DFT results

At the PBEsol level, a B adatom on Mo(100) shows a distance to the nearest Mo atom (at its lowest site) of 2.22 Å, a height above the clean surface's outermost atom (at its lowest site) of 0.73 Å, a Bader charge (at its lowest site) of -0.84 e and a magnitude of its Hirshfeld spin moment (at its lowest site) of 0.00 μB.